breaking of the Ta-O bond in a cluster model of Ta2O5, TaO(OH)2-OTaO(OH)2, on reaction with F⁻ in the aqueous phase, 3 additional explicit water molecules, 1 M etchant, alternative to the lowest pathway found, incoming group binds to the metal first | PBE0-D3(BJ)/SMD//B3LYP-D4 (remark: this method missed its lab check; the metal has fewer neighbors than in many solids, so may react far more easily than its film; the metal may hold too few waters; ωB97M-V's barriers on metals are below measured ones; forms with a further bridge, which can be much lower, were left out) | overall free-energy barrier ΔG‡ (25 °C, largest climb from the reactants or any earlier minimum) 65.7 kJ mol⁻¹
alpha-aluminum(III) oxide (space group R-3c), Co-for-Al substitution (CoAl), charge -1, spin 3/2, about C3 symmetry, nucleus: Al with 6 O at 1.81 to 1.99 Å, 3.18 Å from the atom with the most spin, mean of 3 alike | DD-PBE0 on HSE06 geometries (remark: the isotropic part lacks core polarization) | ²⁷Al Fermi contact coupling A_iso -0.20 MHz | axial part b of the aluminum-27 hyperfine interaction (A∥ = A_iso + 2b) 0.59 MHz
Mo(cyclo[CCHCHCHCH]) at the Si-terminated Mo5Si3(110) surface | rev-vdW-DF2 | adsorbate net charge from Bader charge analysis -0.28 e | work function change upon adsorption at one adsorbate per 1.01 nm² -0.62 eV | largest harmonic frequency of the adsorbed species 3150 cm^-1
initially adsorbate-free p(2×2) buckled-dimer Si0.5Ge0.5(100), bearing 9.8 adsorbed Br atoms per nm², 1.23 nm² slab cell | r²SCAN+rVV10 (remark: a rebuilt layer, which a real surface needn't reach; one random arrangement of the alloy; this method missed its lab check on level shifts) | E_v of the slab's upper half relative to E_vac -5.64 eV | LUMO level of the upper half of the slab relative to vacuum -4.66 eV
single Re atom on freestanding InSe monolayer with one Se vacancy in the top Se layer | r²SCAN+rVV10 (remark: not checked against measurements; assumes that the spin changes freely; leaving the opening costs more) | through-plane migration barrier across the sheet from the deepest site 3.49 eV
non-polar orthorhombic (Pbcn) HfO2 with Gd on 6.25% of the cation sites and F on 3.12% of the anion sites, stress-free, one quasi-random Hf30Gd2O62F2 cell | r²SCAN+rVV10 | CN_eff(F) 2.9 | mean interatomic distance from F to its bonded neighbors 2.200 Å
clean monoclinic ZrO2(001) surface, etch step CF4(g) → CF3 (on 1 O and 1 Zr) + F (on 2 Zr) (CF4 breaking its C-F bond), A_cell = 1.07 nm² | rev-vdW-DF2//r²SCAN+rVV10 (remark: not checked against measurements; the surface is metastable, as it has a lower form) | forward barrier from the adsorbed state 1.42 eV | transition-state energy minus the sum of the isolated reactant energies 1.20 eV | backward barrier 4.03 eV | overall forward barrier (maximum energy rise between any two states in reaction order) 1.42 eV
GaN(0001) with three F for every four top Ga atoms, after adsorption of 7.6 HF per nm², removal of one surface atom as GaF3(g), 1.05 nm² slab cell | rev-vdW-DF2//r²SCAN+rVV10 (remark: not checked against measurements; a rebuilt layer, which a real surface needn't reach; an upper bound; the polar slab has an unscreened field) | energy of removal at the most favourable site found, using surface ligands where any are needed 2.05 eV
V_N–2H complex near the Al2O3/GaN(0001) interface, interface 2 (Al2O3 on N-polar GaN(000-1)), 0.9 Å into the GaN | TASK (remark: one site in one model; the same calculation in HSE06 missed its lab check) | +3/+1 CTL relative to the GaN VBM 1.72 eV | +1/-1 CTL relative to the GaN VBM 2.92 eV
CH3CHOH adsorbed on Ru(0001) precovered with 1.9 (Cp) per nm², 1.59 nm² cell | RPBE//rev-vdW-DF2 (remark: the same calculation in rev-vdW-DF2 missed its lab check on clean surfaces) | ΔE_f (vs. CH4(g), H2O(g), H2(g)) 2.79 eV
baddeleyite-type hafnium(IV) oxide, Sc-La pair (ScHf–LaHf), charge -1, spin 1/2, about C1 symmetry, nucleus: Hf with 7 O at 2.01 to 2.32 Å, 2.07 Å from the atom with the most spin | r²SCAN on HSE06 geometries (remark: this charge is never the stable one; the isotropic part lacks core polarization) | ¹⁷⁷Hf Fermi contact hyperfine interaction -20.8 MHz | dipolar ¹⁷⁷Hf hyperfine coupling constant T (A∥ = a_iso + 2T) -0.79 MHz
bare C54-TiSi2(001), recoil ejection of Si from the surface, kick 25° from the outward normal at a random open azimuth to the Si atom, which has 4 Si-Ti and 3 Si-Si bonds to the surface and is outermost, 1.57 nm² cell at 0 K | r²SCAN molecular dynamics (remark: not checked against measurements; a weaker kick sends it skimming sideways, and might free it in the end; from the kinematics of one elastic head-on hit from behind, so not a sputtering threshold) | min. He ion impact energy for threshold recoil 17.7 eV | min. Ne ion impact energy for threshold recoil 7.95 eV | min. Ar ion impact energy for threshold recoil 7.98 eV | min. Kr ion impact energy for threshold recoil 10.3 eV | min. Xe ion impact energy for threshold recoil 13.3 eV | electron beam energy at the knock-on threshold 91.0 keV
amorphous In-Ga-Zn oxide (In:Ga:Zn = 2:1:1), In atom (bonded to 5 O; 3.00 Å from the defect) at an O vacancy holding one H (charge -1; as H on metal; the missing O was bonded to 1 In and 2 Ga; nearest metals Ga at 1.9 Å, Ga at 2.0 Å, In at 2.3 Å, In at 3.0 Å and Zn at 3.5 Å) | LAK on r²SCAN geometries (remark: such values missed their lab check, which had only other elements; a learned potential made the glass; it may ionize in a larger cell; metals trap two of the electrons, and in HSE06 such forms are almost never as stable as charge +1) | ¹¹⁵In quadrupolar coupling constant C_Q 158 MHz
vapor-phase ligand metathesis of WH3F3 with AlH3 giving WH4F2 and AlH2F | ωB97X-D3(BJ) | reaction entropy ΔS_r (298 K, 1 bar) 5.7 J/(mol K) | ΔZPE_rxn 9.8 kJ mol⁻¹
α-quartz silicon(IV) oxide (space group P3_221), Cu-Mg pair (Cu_i–Mg_Si), minimum-energy configuration at every charge state | DD-r²SCAN (remark: not checked against measurements) | lowest principal elastic dipole moment at charge -1 and E_F = E_v (positive sign: defect expands the lattice) 3.2 eV | second-largest principal value of the elastic dipole tensor P_ij at q = -1 with the Fermi level at the valence band edge (positive sign for expansion) 3.8 eV | maximum eigenvalue of the elastic dipole tensor P_ij for q = -1 and E_F = E_VBM (positive = expansive) 12.5 eV
an isolated pair of neutral Fe and W atoms, lowest electronic state found, head-on collision, by centre-of-mass energy | scalar-relativistic CCSD(T) (remark: not checked against measurements; lacks spin-orbit coupling, which matters here; less sure, as one determinant describes the pair poorly) | r_min at 10 eV 1.416 Å | r_min at 100 eV 1.039 Å
cobalt metal (Co) (space group Fm-3m) | RPBE | a-axis length 3.555 Å; vs experiment: a = 3.554 Å (fcc, powder, in Co-W compact annealed at 800 C, X-ray diffraction)
unsupported ultrathin film of rutile-phase GeO2 (P42/mnm) consisting of 6 cation planes parallel to (101), 2 by 1 cell, top and bottom faces each with 2 × (peroxidic O added) per 46 Å² cell | r²SCAN+rVV10 (remark: not checked against measurements) | ⟨d_M–O⟩ for surface μ_2-O 1.77 Å | mean Bader charge q_B of μ_2-O at the surface -1.19 e | ⟨d_M–O⟩ for surface μ_3-O 1.90 Å | mean Bader charge q_B of μ_3-O at the surface -1.28 e | mean bond length of peroxide O bound to 1 cation (at the surface) 1.83 Å | mean Bader charge of peroxide O bound to 1 cation (at the surface) -0.61 e
bare Si(111) reconstructed 2×2 with adatoms and rest atoms, Si atom (in ClH2Si; bonded to 2 H and Cl, and to Si of the surface) of reacted SiH2Cl2 (split into ClH2Si (on Si) and Cl (on Si)), at a coverage of 0.65/nm² | r²SCAN ΔSCF on r²SCAN+rVV10 geometries (remark: its lab check passed, but had no case like this; the real surface's full reconstruction is left out; other products may be lower) | Si 2p3/2 BE (vs. E_vac of the adsorbate-free surface, one-point calibration to experiment) 105.79 eV | Si 2p3/2 BE shift from the substrate signal 1.71 eV | initial-state Si 2p3/2 chemical shift referenced to the substrate signal 0.63 eV | Si 2p3/2 final-state shift vs. the substrate line 1.08 eV
the aqueous cleavage of the Ti-O bond of Ti(OH)3-OTi(OH)3 (a cluster model of TiO2) by HF, 3 further explicit waters, etchant at 1 mol/L, a path on which the metal first binds the new group | LC-ωPBE-D3(BJ)/SMD//B3LYP-D4 (remark: this method missed its lab check; the metal has fewer neighbors than in many solids, so may react far more easily than its film; the metal may hold too few waters; ωB97M-V's barriers on metals are below measured ones; forms with a further bridge, which can be much lower, were left out) | overall free-energy barrier ΔG‡ (25 °C, largest climb from the reactants or any earlier minimum) 37.3 kJ mol⁻¹ | common logarithm of the transition-state theory (TST) rate per bond per second in 1 molar etchant at 25 °C 6.3
dizinc stannate (Zn2SnO4) (space group P4_122), Co interstitial (Co_i), best-case growth conditions for incorporation, μ_Co = 0 eV with the elemental standard state as zero | r²SCAN with HSE06 band edges (remark: a lower state may be missing; the guest may have taken a host atom's site; not checked against measurements) | ΔE_f(q = +3) with the Fermi energy at the VBM -5.21 eV | ΔE_f(q = +2) with the Fermi energy at the VBM -3.19 eV | defect formation energy at mid-gap -0.31 eV
BeO, layered hexagonal, buckling suppressed by constraint, Mg dopant on 8.33% of cation sites, unstressed, disorder represented by a single Be44Mg4O48 quasirandom cell | r²SCAN+rVV10 (remark: the same calculation in HSE06 missed its lab check) | calculated band gap E_g (counting any defect levels) 6.40 eV
bixbyite diindium trioxide, Mo-C pair (MoIn–CO), minimum-energy configuration at every charge state | r2SCAN (remark: not checked against measurements) | Ω_rel for q = +3 with E_F at the valence-band maximum 4.8 Å3 | V_rel (q = +3, E_F = CBM) 21.0 Å3 | minimum dE_f/dε over defect orientations for biaxial tensile strain in the (001) plane, q = +3, E_F at the VBM -111 meV/% | maximum dE_f/dε over defect orientations for biaxial tensile strain in the (001) plane, q = +3, E_F at the VBM 30 meV/% | dE_f/dε for uniaxial stress ∥ [110] (ε > 0 in tension, q = +3, E_F = E_VBM, min. over orientations) -62 meV/% | strain coefficient of the formation energy (tension positive) for uniaxial loading along [110] with free lateral relaxation, most positive over orientations, charge +3, Fermi level at E_V 19 meV/%
a-InGaZnO (In:Ga:Zn = 5:1:6), O atom (bonded to 2 In and 2 Zn; 3.62 Å from the defect) at two interstitial H from a split H2 (charge 0; as one H on metal and a hydroxyl; the metals nearest to either H are Zn at 1.7 Å, Zn at 1.8 Å, In at 2.7 Å, Zn at 2.7 Å and Zn at 2.7 Å) | r2SCAN (remark: not checked against measurements; a learned potential made the glass; with the core hole its sign may differ) | O 1s binding energy shift in the initial-state approximation, relative to the O mean in the pristine film 0.06 eV | ΔE_B(O 1s, initial state) with respect to the same site in the defect-free cell 0.25 eV